Task: estimate the DFT-r2SCAN result for InNb8O16Sr3 (space group P2_1/m).
Answer: formation energy from the elements -2.73 eV atom⁻¹